DFT results

Formula  Method  Remark  E_f (vs. CH4(g), H2(g)) [eV]
MeCp adsorbed on Ru(0001)  optB88-vdW//rev-vdW-DF2  the same calculation in rev-vdW-DF2 missed its lab check  4.13